1. amorphous SiO2 with 4.1 OH per nm², band of the rock of CH3 bonded to C (mixed with the rock of CH3 bonded to N; the highest in wavenumber of 3 such; 3 modes per cell) at the reacting site before the step O-H* + O-Hf(NEtMe)3* → (O)2Hf(NEtMe)2* + HNEtMe (earlier: Hf(NEtMe)4 binds at O-H and loses NEtMe as HNEtMe), 1.5 nm² cell: rev-vdW-DF2 (remark: such values missed their lab check in r2SCAN+rVV10; one small patch, and a learned potential made the glass) harmonic vibrational frequency (intensity-weighted average) 1048 cm-1
2. otherwise H-covered Si(001)-2×1, band of the umbrella of SiH3 bonded to Ge (2 modes per cell) at the reacting site after the step Si2H6(g) → SiH3* + SiH3* (at neighbouring atoms of two dimers in one row (bare Ge and bare Ge)), 2.4 nm² cell: PBEsol (remark: the product may have lower forms) harmonic vibrational frequency (intensity-weighted average) 811 cm-1